non-crystalline InGaZnO$_{4}$ formed by cooling at 270 kelvin per picosecond, O atom (bonded to 1 In, 2 Ga and 1 Zn; 3.55 Å from the defect) at interstitial H (charge -1; as H on metal; nearest metals In at 1.8 Å, In at 2.8 Å, Zn at 3.1 Å, Ga at 3.1 Å and Zn at 3.3 Å)
functional: LAK on r2SCAN geometries
remark: such values missed their lab check; a learned potential made the glass; usually not the lowest form at this charge
quadrupole coupling C_Q of ¹⁷O: -3.07 MHz